Computed values

With harmonic transition-state theory on optB88-vdW//rev-vdW-DF2, we obtain for the decomposition of adsorbed BN(C(CH3)(NCH3))(CH3) to adsorbed Me-amd and an adsorbed boron atom on Ru(10-11) (Me-amd: N,N'-dimethylacetamidinate) (remark: the same calculation in rev-vdW-DF2 missed its lab check on barriers) a log10 of the forward rate constant in s⁻¹ (200 °C) of 1.0, a log10 of the forward rate constant in s⁻¹ (300 °C) of 3.0, a log10 of the forward rate constant in s⁻¹ (400 °C) of 4.4 and a log10 of the backward rate constant in s⁻¹ (300 °C, per site at unit coverages) of 4.3.
Calculations on a single Ir adatom on bare InP(110) with HSE06+D3(BJ)//r2SCAN+rVV10 (remark: the same calculation in r2SCAN+rVV10 missed its lab check on metal adatoms; the adatom is metastable, as it's lower once it enters or rearranges the surface; it lies within the top layers, so is no ordinary adatom) yield an adsorption energy from the free atom (negative if bound) of -4.846 eV.
With r2SCAN+rVV10, we obtain for the reaction PH3(g) + H* → PH2* + H2(g) (exchange with a surface group; the two bonds swap partners) at a surface Ge atom on Ge(111):H (1.25 nm² cell) a length of the new P-Ge bond in the product of 2.34 Å.
With r2SCAN+rVV10, we obtain for wurtzite ZnO with Si on 4.17% of the cation sites and compensating vacancies on 4.17% of the cation sites (stress-free, one quasi-random Zn44Si2O48 cell) (remark: not checked against measurements) a longitudinal sound speed along c at open circuit of 6.24 km/s.
Calculations on F segregated at the Σ5 (310)[001] symmetric tilt grain boundary in bcc Mo (most stable site, one solute atom per 0.78 nm²) with r2SCAN meta-GGA yield a shortest F-Mo distance from the solute of 2.14 Å, a Bader charge of the F solute of -0.82 e and a Voronoi volume of the F solute of 12.5 Å³.
Calculations on the removal of one surface atom as HfBr4(g) on originally adsorbate-free amorphous HfO2 following oxygen-to-bromine exchange (5.0 O removed per nm², 2 Br added per O removed) (1.20 nm² cell) with r2SCAN+rVV10 (remark: not checked against measurements; a rebuilt layer, which a real surface needn't reach; an upper bound; one patch of a glass that a learned potential made) yield a removal energy (at the easiest site found, with any ligands taken from the surface) of 0.92 eV.
With a mean-field microkinetic model on RPBE//rev-vdW-DF2 (worse than guessing on published processes), we obtain for Rh thermal ALD process [RhCl(CO)2]2/SiH4 on Rh(111) (doses: 10 Pa for 2 s then 100 Pa for 10 s, with 5 s purges) (remark: this model missed its lab check; the model has no sink for the precursor's carbon, so any that stays limits growth; some by-products' volatility is assumed; self-limited growth, with solid Rh2Si favoured) a net Rh growth per cycle (100 °C) of 25 atoms/nm².
Calculations on the aqueous cleavage of the Si-O bond of Si(OH)2-O in the ring Si(OH)2O(Si(OH)2O)3 (a cluster model of SiO2) by HF (3 further explicit waters, etchant at 1 mol/L, associative path) with LC-ωPBE-D3(BJ)/SMD//B3LYP-D4 (remark: this method missed its lab check; in ωB97M-V/SMD it lies below a neighboring minimum, so is no barrier from that side) yield a Gibbs energy of the second transition state relative to the separated reactants (H transfer, 25 °C) of 28.9 kJ/mol and a Gibbs energy of the third transition state relative to the separated reactants (H transfer, 25 °C) of 36.0 kJ/mol.